When Bi substituting for Si in A15 Nb$_{3}$Si (Pm$\bar{3}$n) (6.25% Bi-doped) is calculated with DFT (r2SCAN), the density of electronic states g(E) within roughly 0.4 eV on either side of the Fermi level is 0.980 states/eV per atom.
We ran DFT (r2SCAN) on KCNS (010) (Pbcm) (6.6 Å thick film) and found that its valence band maximum below the vacuum level is 6.39 eV.
When Ti$_{4}$Mo$_{3}$ (110) (C2/m) (8.0 Å thick film) is calculated with MS-PBEl, the theoretical band-gap energy is 0.00 eV.
When a neutral Sc-on-Pt antisite in Sc5PtPd2 (Fmmm) (32-atom cell) is calculated with DFT (r2SCAN), the density of electronic states g(E) within roughly 0.4 eV on either side of the Fermi level is 1.036 states/eV per atom.
We ran DFT-PBEsol on AgCu$_{9}$ (Pmmm) and found that its bulk modulus B$_{0}$ is 161 GPa.
We ran hybrid DFT (HSE06) on the (100) surface of RbLiCl2 (P4/nmm) (7.1 Å film) and found that its nearest-neighbor distance averaged over all atoms is 2.591 Å, its distance between the top and bottom atomic planes of the slab is 5.057 Å and its closest atom–atom distance is 2.270 Å.
When Cs$_{3}$TlGa$_{2}$O$_{6}$ (C2/m) is calculated with evGW@r2SCAN, the theoretical band-gap energy is 3.40 eV.
When WPt$_{2}$ (001) (Cmcm) (4.5 Å thick film) is calculated with DFT (r2SCAN), the nearest-neighbor distance averaged over all atoms is 2.599 Å, the distance between the top and bottom atomic planes of the slab is 2.293 Å and the closest atom–atom distance is 2.484 Å.
When IrCo7Si8 (R3) is calculated with hybrid DFT (HSE06), the density of electronic states g(E) within roughly 0.4 eV on either side of the Fermi level is 0.235 states/eV per atom.
When the (001) surface of MgMnF4 (C2/c) (3.6 Å film) is calculated with vdW-DF2 (remark: doubtful: it includes the strain energy of another functional's geometry), the surface energy is 0.55 J m-2.
We ran HISS on Ra$_{2}$SrPo$_{3}$ (10$\bar{1}$0) (P$\bar{3}$m1) (8.7 Å thick film) and found that its theoretical band-gap energy is 1.82 eV.
When Ta4TiPt3 (Cmmm) is calculated with hybrid DFT (HSE06) (remark: doubtful: it includes the strain energy of another functional's geometry), the formation energy from the elements is -0.59 eV atom⁻¹.